Calculated properties

- KLaTi2O6 in Fm-3m, #225: GGA-PBE (remark: doubtful) energy of formation -3.0 eV per atom